Calculated properties

rVV10 gives Pb3Sn2Si3 (Amm2, #38) a volume per atom of 32.5 A^3/atom. r²SCAN predicts that ordered Ga0.2Sc0.8N (I4/m, #87) has a volume per atom of 11.1 A^3/atom. PBEsol gives Ge3C (R-3m) a volume per atom of 17.2 A^3/atom. HSE06 gives IrRuMo3Nb3 (Pmm2, #25) a volume per atom of 15.9 A^3/atom.